With HSE06, we obtain for HfMgN2 (space group No. 166) (at 5 GPa) a calculated smallest direct gap of 3.488 eV.